{"compound": "Pd2Si", "space_group": "P-62m", "system": "stoichiometric crystal", "method": "PBEsol + transition-state theory with r2SCAN vibrations", "remark": "the same calculation in r2SCAN missed its lab check on diffusion in compounds; the vibrations may not be converged with the k-points; the crystal distorts easily, so it may depend on the cell; may be far off, as the crystal is nearly unstable; a lower path may exist", "log10 D_Pd (cm²/s) at 100 °C, ∥ c, net transport, not tracer": -31.2, "log10 D_Pd (cm²/s) at 300 °C, ∥ c, net transport, not tracer": -21.6, "log10 D_Pd (cm²/s) at 400 °C, ∥ c, net transport, not tracer": -19.0}